{"compound": "Hg5Se2Te3", "space_group": "R3m", "method": "Stillinger-Weber (force field)", "Voigt–Reuss–Hill shear modulus [GPa]": 15.73, "VRH Young's modulus [GPa]": 42.32, "c11 [GPa]": 68.71, "c12 [GPa]": 35.48, "c13 [GPa]": 32.76, "c33 [GPa]": 71.11}
{"compound": "CScSeY", "space_group": "P-6m2, no. 187", "method": "HSE06", "Voigt–Reuss–Hill shear modulus [GPa]": 77.14, "VRH Young's modulus [GPa]": 188.8, "c11 [GPa]": 211.0, "c12 [GPa]": 70.42, "c13 [GPa]": 55.53, "c33 [GPa]": 238.8}
{"compound": "BrCl3ORbV", "space_group": "P1, no. 1", "method": "HSE06", "Voigt–Reuss–Hill shear modulus [GPa]": 2.19, "VRH Young's modulus [GPa]": 5.51, "highest zone-center phonon frequency of the computed cell [cm^-1]": 1114, "ΔE_mix vs. C2 RbVOBr4 and C2 RbVOCl4 [meV per atom]": 2.107, "Poisson's ratio (Hill)": 0.257, "isotropic aggregate V_P [km/s]": 1.596}
{"compound": "CsF3V", "space_group": "Pm-3m, no. 221", "method": "HISS", "Voigt–Reuss–Hill shear modulus [GPa]": 41.61, "VRH Young's modulus [GPa]": 104.9, "largest local spin magnetic moment μ_spin [μB]": 2.503, "Poisson's ratio (Hill)": 0.261, "isotropic aggregate V_P [km/s]": 5.013, "v_t (polycrystal) [km/s]": 2.852}
{"compound": "Cs2K2Mg4P3Sb", "space_group": "I4mm, no. 107", "method": "PET-OMat-S (machine-learned potential)", "Voigt–Reuss–Hill shear modulus [GPa]": 13.19, "VRH Young's modulus [GPa]": 32.70, "c11 [GPa]": 56.13, "c12 [GPa]": 8.94, "c13 [GPa]": 11.81, "c33 [GPa]": 24.00}
{"compound": "Ge2MgSrZn2", "space_group": "P-3m1, no. 164", "method": "PET-OMAD-S (machine-learned potential)", "Voigt–Reuss–Hill shear modulus [GPa]": 24.48, "VRH Young's modulus [GPa]": 63.99, "c11 [GPa]": 127.8, "c12 [GPa]": 41.31, "c13 [GPa]": 32.98, "c33 [GPa]": 61.51}
{"compound": "FO2Pd", "space_group": "C222_1, no. 20", "method": "PET-OMat-S (machine-learned potential)", "Voigt–Reuss–Hill shear modulus [GPa]": 21.89, "VRH Young's modulus [GPa]": 55.64, "Poisson's ratio (Hill)": 0.271, "isotropic aggregate V_P [km/s]": 3.623, "v_t (polycrystal) [km/s]": 2.031, "Debye temperature (elastic) [K]": 291.4}
{"compound": "Sr2TiZrO6", "space_group": "C2/m", "method": "MACE-MPA-0 (machine-learned potential)", "Voigt–Reuss–Hill shear modulus [GPa]": 75.27, "VRH Young's modulus [GPa]": 194.9, "Poisson's ratio (Hill)": 0.295, "isotropic aggregate V_P [km/s]": 7.109, "v_t (polycrystal) [km/s]": 3.836, "Debye temperature (elastic) [K]": 537.8}